amorphous SiO2 with 4.1 OH per nm², reaction [C2H2N3]* + HfCp(NMe2)3 → NMe2* + [C2H2N3]Hf(C5H5)(NMe2)2 (HfCp(NMe2)3 = (cyclopentadienyl)tris(dimethylamido)hafnium) at a full inhibitor layer of 1,2,4-triazole (bound by triazole + OH* → C2H2N3* + H2O; 3.4 per nm²), 1.45 nm² cell, gas at 10 Pa
functional: transition-state theory on r2SCAN+rVV10
remark: not checked against measurements; a higher saddle may lie on the way; an unconfirmed saddle; one patch of a glass that a learned potential made; the by-product is still bonded; the separated products may be too high; the slab has a lower form; with estimated vibrations
log10(net TOF / s⁻¹) at 150 °C, without competing reactions: 1.3
log10(net TOF / s⁻¹) at 250 °C, without competing reactions: 0.3
log10(net TOF / s⁻¹) at 350 °C, without competing reactions: -0.4